diamond(100)-(2×1), with one H on each dimer atom, after replacing 4.0 H per nm² by Cl (simulation cell with a 1.01 nm² cross-section parallel to the surface) was studied in r²SCAN+rVV10 (remark: from a provisional projection), where its ⟨ICOHP⟩ of Cl–C bonds, added Cl bound to 1 C equals -7.74 eV and its average Cl–C ICOBI of added Cl atoms coordinated to 1 C equals 0.93.